| Formula | Symmetry | Functional | Remark | Mixing energy relative to K2Pt3Te4 and K2Pd3Te4 in the Fmmm structure [meV per atom] |
|---|---|---|---|---|
| K2PdPt2Te4 | Fmmm | LDA | doubtful: it relaxed to a cell whose proportions differ from the given one's by over 8% | 7.694 |